Relaxed structures from a DFT study of Ga on Hf's site next to Si on Hf's site in HfZrO4 (Pc); polar orthorhombic phase, Hf and Zr in alternate (001) planes

They can include metastable forms, forms that only their symmetry keeps from distorting, and reference structures, such as a clean host or a free molecule. Many lattices were held, and may come from another functional. Learned potentials proposed many of the starting structures, and made any amorphous part.

A supercell with the defect (1 Ga, 22 Hf, 96 O, 1 Si and 24 Zr atoms, net moment 1 μB), relaxed in HSE06:
144
Lattice="-5.2731 -10.1022 5.0861 -5.25 5.0511 -10.1482 5.2808 -5.0511 -10.1641" pbc="T T T"
Zr -0.115 -1.168 -17.803
O -1.39 0.179 -16.514
O -1.572 -4.993 -16.334
O -0.711 -2.224 -15.995
Hf 0.216 -3.83 -15.213
Hf -2.428 -1.166 -15.243
Si -2.105 -6.129 -14.957
O -3.492 -5.24 -14.244
O -1.074 -4.992 -13.994
O -3.8 -0.188 -13.951
O -1.175 0.178 -13.969
O -4.519 -7.95 -13.515
O -1.907 -7.174 -13.509
O -1.886 -2.217 -13.48
O -4.509 -2.92 -13.424
O 0.705 -2.867 -13.435
Zr -2.773 -8.898 -12.713
Zr -5.385 -6.338 -12.664
Zr -2.738 -3.889 -12.738
Zr 2.503 -3.869 -12.676
Zr -0.144 -1.17 -12.677
Zr -2.797 1.209 -12.684
Zr -0.07 -6.285 -12.638
O -4.04 -5.218 -11.508
O 3.705 -5.021 -11.497
O -4.041 -10.269 -11.374
O -1.409 -9.929 -11.415
O 1.164 -5.209 -11.38
O -1.416 -4.875 -11.428
O -4.042 -0.149 -11.394
O -1.44 0.198 -11.404
O -3.392 -7.856 -10.953
O -5.995 -7.261 -10.876
O -0.752 -7.29 -10.917
O -3.355 -2.847 -10.897
O 1.914 -2.844 -10.888
O -5.974 -2.21 -10.902
O -0.731 -2.196 -10.9
O -3.402 2.316 -10.934
Hf 0.204 -8.949 -10.156
Hf -2.443 -6.229 -10.168
Hf -5.075 -3.878 -10.169
Hf -2.443 -11.263 -10.144
Hf -5.074 -8.932 -10.135
Hf 2.791 -6.252 -10.132
Hf 0.168 -3.855 -10.145
Hf -2.454 -1.182 -10.148
Hf -5.081 1.18 -10.117
O 4.103 -4.852 -8.968
O -3.813 -10.269 -8.866
O -1.181 -9.918 -8.88
O -3.822 -5.209 -8.934
O 1.446 -5.202 -8.879
O -6.454 -4.859 -8.863
O -1.187 -4.878 -8.894
O -3.81 -0.18 -8.873
O -1.165 0.162 -8.883
O -6.432 0.192 -8.806
O 0.744 -7.856 -8.451
O -1.926 -12.301 -8.379
O -4.544 -7.898 -8.37
O -7.172 -7.236 -8.353
O -1.925 -7.239 -8.384
O 0.72 -2.839 -8.371
O -7.146 -2.198 -8.385
O -1.916 -2.193 -8.366
O -4.53 2.179 -8.351
O 3.359 -7.217 -8.347
O -4.573 -2.852 -8.335
Zr -0.171 -11.304 -7.59
Zr -2.779 -8.918 -7.583
Zr 2.459 -8.933 -7.56
Zr -5.425 -6.243 -7.603
Zr -0.143 -6.244 -7.622
Zr -2.793 -3.857 -7.616
Zr 2.472 -3.875 -7.608
Zr -8.042 -3.816 -7.588
Zr -5.451 -1.184 -7.557
Zr -0.146 -1.183 -7.598
Zr -2.783 1.181 -7.598
O 0.982 -10.036 -6.546
O -4.058 -5.218 -6.352
O -4.102 -10.263 -6.312
O -1.518 -9.998 -6.302
O 1.2 -5.206 -6.327
O -1.435 -4.869 -6.327
O -6.716 -4.826 -6.298
O -4.103 -0.147 -6.317
O -1.427 0.174 -6.321
O -9.417 -4.859 -6.191
O -0.747 -7.291 -5.859
O -0.657 -12.398 -5.804
O -3.376 -7.884 -5.811
O 1.886 -7.829 -5.833
O -5.997 -7.23 -5.796
O -3.409 -2.81 -5.819
O 1.905 -2.843 -5.8
O -8.202 -2.263 -5.774
O -0.74 -2.219 -5.832
O -3.344 2.211 -5.802
O -6.039 -2.133 -5.631
Hf -5.094 -8.905 -5.054
Hf 0.191 -8.928 -5.09
Hf -2.439 -6.239 -5.082
Hf 0.175 -3.855 -5.051
Hf -2.439 -11.325 -5.031
Hf -7.733 -6.192 -5.014
Hf -5.069 -3.9 -5.047
Hf -2.43 -1.182 -5.042
Ga 0.044 -13.923 -4.939
O -3.773 -10.266 -3.79
O -1.069 -10.007 -3.795
O -3.812 -5.23 -3.834
O -6.442 -4.868 -3.787
O -1.172 -4.911 -3.798
O -3.767 -0.179 -3.784
O -1.14 0.172 -3.805
O -9.032 -5.306 -3.693
O -4.534 -7.918 -3.263
O -7.158 -7.271 -3.296
O -1.885 -7.277 -3.313
O -4.533 -2.89 -3.285
O 0.703 -2.841 -3.281
O -1.881 -2.21 -3.303
O -1.921 -12.306 -3.247
Zr -2.758 -8.921 -2.509
Zr -5.416 -6.251 -2.517
Zr -0.124 -6.268 -2.525
Zr -2.757 -3.876 -2.537
Zr -0.149 -1.131 -2.434
O -4.039 -5.24 -1.281
O -4.06 -10.281 -1.21
O -1.421 -9.935 -1.235
O -1.41 -4.874 -1.227
O -3.388 -2.832 -0.797
O -3.349 -7.899 -0.73
O -5.987 -7.256 -0.721
O -0.733 -2.213 -0.697
Hf -2.471 -11.271 0.03
Hf -5.086 -8.91 0.035
Hf -2.456 -6.229 0.011
O -3.803 -5.208 1.215
O -3.803 -10.275 1.358
O -4.514 -7.878 1.792
